[r²SCAN on r²SCAN+rVV10 geometries] Ru(0001), with a full layer of H in fcc hollows, reacted atomic F (turned into HF (with H from the slab, with no bond to the surface)), coverage 0.99 per nm² (remark: other products may be lower): work function with the adsorbate = 5.67 eV